Simulation summary

Sr<sub>2</sub>Mg<sub>16</sub>In (Cm) by r²SCAN -> E<sub>f</sub> -0.1 eV atom⁻¹
SrCdB2O5 (C2/c) by r2SCANh -> E<sub>f</sub> -2.6 eV atom⁻¹
Ga<sub>2</sub>Se<sub>5</sub> (I4/m) by r2SCAN+rVV10 -> E<sub>f</sub> -0.5 eV atom⁻¹
Rb2OsO5 (I4mm) by r²SCAN -> E<sub>f</sub> -1.5 eV atom⁻¹
Sc<sub>6</sub>GeSe<sub>5</sub> (C2/m) by GGA-PBEsol -> E<sub>f</sub> -1.6 eV atom⁻¹
wurtzite HgTe by r2SCAN+rVV10 -> E<sub>f</sub> -0.2 eV atom⁻¹; vs expt.: HgTe (cubic, F-43m): formation enthalpy = -32.2 kJ/mol (298 K)
Cu<sub>6</sub>GeO<sub>8</sub> (R-3m) by r2SCAN+U -> E<sub>f</sub> -0.9 eV atom⁻¹
rutile NbO2 (P42/mnm) by r²SCAN -> E<sub>f</sub> -2.7 eV atom⁻¹; vs expt.: formation enthalpy = -797 kJ/mol, or -2.75 eV/atom (rutile type)
GSGG (Gd<sub>3</sub>Sc<sub>2</sub>Ga<sub>3</sub>O<sub>12</sub>) by r²SCAN -> E<sub>f</sub> -3.2 eV atom⁻¹
ThCu4Au (F-43m) by r²SCAN -> E<sub>f</sub> -0.3 eV atom⁻¹
GaAl<sub>7</sub>O<sub>12</sub> (R-3) by r²SCAN -> E<sub>f</sub> -3.1 eV atom⁻¹
Al2CO (Pna21) by r2SCAN+rVV10 -> E<sub>f</sub> -1.4 eV atom⁻¹